DFT results

Sn2Ge2SeSTe2 in Pm, 2/2 SL by rev-vdW-DF2 → mean atomic volume 27.6 Å^3/atom